Computed values

[r2SCAN+rVV10 and r2SCAN] Ge4SiS6 in Cc (remark: signs depend on the cell's orientation): e11 coefficient = -0.31 C/m2, e12 coefficient = -0.07 C/m2, e13 coefficient = 0.14 C/m2, e15 coefficient = -0.05 C/m2, e24 coefficient = 0.12 C/m2, e26 coefficient = -0.06 C/m2
[r2SCAN+U] Mn3Nb6O11 in P-3m1, at 300 K: intragrain lattice thermal conductivity along a for a grain size of 100 nm = 6.8 W/(m K), intragrain lattice thermal conductivity along b for a grain size of 100 nm = 6.8 W/(m K), lattice thermal conductivity κ_L of an individual 100 nm crystallite along the c axis = 5.0 W/(m K)
[HSE06 + SOC] Ca5Te4S in Immm, electrons: Seebeck coefficient α for a doping density of 1e+18/cm³ at 900 K = -623 uV/K, Seebeck coefficient α for a doping density of 1e+19/cm³ at 900 K = -426 uV/K, Seebeck coefficient α for a doping density of 1e+20/cm³ at 900 K = -233 uV/K, Seebeck coefficient α for a doping density of 1e+21/cm³ at 900 K = -83 uV/K
[hybrid DFT (HSE06)] AlGa2BiO6 in C2/c: electronic contribution to the dielectric constant = 3.65, optical index n = 1.91, optical birefringence = 0.081, normal-incidence reflectivity from ε_∞ = 0.098, electronic polarizability volume = 15.1 Å³ per formula unit
[DFT (r2SCAN)] Ru2BaO8 in C2/m (remark: without LO-TO splitting): ω_max(Γ) = 916 1/cm
[DFT (r2SCAN)] Y3Ba2Si2O8F5 in Pba2, 300 K: lattice thermal conductivity (κ_l) along [100] = 1.8 W/(m K), b-direction phonon thermal conductivity k_ph = 1.5 W/(m K), lattice thermal conductivity κ_l in the c direction = 1.3 W/(m K)
[DFT (r2SCAN)] ErAsSe in Pnma (remark: without LO-TO splitting): ω_max(Γ) = 189 1/cm
[DFT (r2SCAN)] ZrHfO4 in P-1: electronic contribution to the dielectric constant = 4.70, ionic dielectric constant = 14.1, optical index n = 2.17, optical birefringence = 0.089, normal-incidence reflectivity from ε_∞ = 0.136, electronic polarizability volume = 9.23 Å³ per formula unit
[r2SCAN + SOC] CuPtRhS4 in Imma, holes (remark: The undoped crystal's own electrons and holes change the coefficient by 10 μV/K or more up to 10¹⁹ per cm³ at 600 K and up to 10²⁰ at 900 K, and the second set's often at heavier doping and lower temperature too. Those values, of which some even have their sign reversed, hang on the gap, and on giving electrons and holes the same relaxation time. r2SCAN usually makes a gap too narrow. HSE06 gives these bands a gap of 1.32 eV): peak relaxation-time-normalized power factor at 300 K = 32 ×10¹⁰ W/(m K² s), peak relaxation-time-normalized power factor at 600 K = 42 ×10¹⁰ W/(m K² s), peak relaxation-time-normalized power factor at 900 K = 49 ×10¹⁰ W/(m K² s)
[r2SCAN + SOC] Y2LaN3 in C2/m (remark: The undoped crystal's own electrons and holes change the coefficient by 10 μV/K or more up to 10¹⁸ per cm³ at 600 K and up to 10¹⁹ at 900 K, and the second set's often at heavier doping and lower temperature too. Those values, of which some even have their sign reversed, hang on the gap, and on giving electrons and holes the same relaxation time. r2SCAN usually makes a gap too narrow. HSE06 gives these bands a gap of 1.04 eV): equilibrium electron-hole pair density of the undoped crystal at 300 K = 2.4e+14 per cm³, equilibrium electron-hole pair density of the undoped crystal at 600 K = 3e+17 per cm³, equilibrium electron-hole pair density of the undoped crystal at 900 K = 4.7e+18 per cm³
[DFT (r2SCAN)] AlSiO4H in P21/c: Fröhlich α (electrons) = 1.66, E_b (electron polaron) = 186 meV, electron polaron mass = 0.58 m0, valence-band Fröhlich constant = 4.33, binding energy of the hole polaron = 510 meV, ⟨ħω_LO⟩ = 110 meV
[r2SCAN+rVV10] 4H-SnS2: frequency of the highest phonon mode = 362 1/cm, first moment of the normalized phonon density of states = 213 1/cm, Debye temperature from the mean phonon frequency = 408 K, largest phonon DOS gap = 10 1/cm, zero-point vibrational energy = 39.5 meV per atom, isochoric specific heat capacity (298 K) = 0.370 kJ/(kg K)